DFT results

Cu3Pd4Ge (space group I4/mmm), -1.2% (001) biaxial strain | PBEsol | D(E) averaged from about 0.2 eV below to about 0.2 eV above E_F: 0.346 states/eV per atom | strain energy per atom: 2.073 meV atom⁻¹ | mean in-plane stress (negative in compression): -1.741 GPa
Cu4Si (space group I4/m), +1% uniaxial strain along [110], other dimensions held | rVV10 | D(E) averaged from about 0.2 eV below to about 0.2 eV above E_F: 0.257 states/eV per atom
PtAg (space group R-3m), at 5 GPa | r2SCAN | D(E) averaged from about 0.2 eV below to about 0.2 eV above E_F: 0.595 states/eV per atom | average band velocity magnitude at E_F: 6.018 10⁵ m/s
W2VHfN2 (space group Amm2) | HSE06 | D(E) averaged from about 0.2 eV below to about 0.2 eV above E_F: 0.397 states/eV per atom
Al3Pt2 (space group P63/mmc) | LDA | D(E) averaged from about 0.2 eV below to about 0.2 eV above E_F: 0.409 states/eV per atom
AlPtCoRu (space group F-43m) | LDA | D(E) averaged from about 0.2 eV below to about 0.2 eV above E_F: 1.040 states/eV per atom | average band velocity magnitude at E_F: 1.772 10⁵ m/s | spin polarization ratio near the Fermi energy: 14.04 % | maximum site-projected spin moment: 1.190 μ_B
Mo2V3NbSi2 (space group Pmm2) | HSE06 | D(E) averaged from about 0.2 eV below to about 0.2 eV above E_F: 0.308 states/eV per atom
AlB2 (aluminum diboride) (space group P6/mmm) | rMS-RPBEl | D(E) averaged from about 0.2 eV below to about 0.2 eV above E_F: 0.126 states/eV per atom
SnSeTe (space group C2/m), +1% (100) biaxial strain | PBEsol (remark: doubtful: the average over energy may be far from the value at the Fermi level itself, and can even change the other way) | D(E) averaged from about 0.2 eV below to about 0.2 eV above E_F: 0.452 states/eV per atom
CaSc2Pt3 (space group P4/mmm) | PBEsol | D(E) averaged from about 0.2 eV below to about 0.2 eV above E_F: 0.542 states/eV per atom
Rh2Mn2Ba2As3P (space group C2) | r2SCAN | D(E) averaged from about 0.2 eV below to about 0.2 eV above E_F: 0.557 states/eV per atom
Mo4Ta3Nb2 (space group P-3m1), in the unit cell of Nb2W3Mo4 | HSE06 | D(E) averaged from about 0.2 eV below to about 0.2 eV above E_F: 0.594 states/eV per atom
Sn4NbTa (space group I422) | TM | D(E) averaged from about 0.2 eV below to about 0.2 eV above E_F: 0.588 states/eV per atom
SbAlPAs (space group R3m) | r²SCAN-L | D(E) averaged from about 0.2 eV below to about 0.2 eV above E_F: 0.338 states/eV per atom | average band velocity magnitude at E_F: 9.281 10⁵ m/s
Hf4AgIn3 (space group I4/mmm) | optB88-vdW | D(E) averaged from about 0.2 eV below to about 0.2 eV above E_F: 0.773 states/eV per atom
PtIr2 (space group P-3m1) | HSEsol | D(E) averaged from about 0.2 eV below to about 0.2 eV above E_F: 0.813 states/eV per atom | average band velocity magnitude at E_F: 6.581 10⁵ m/s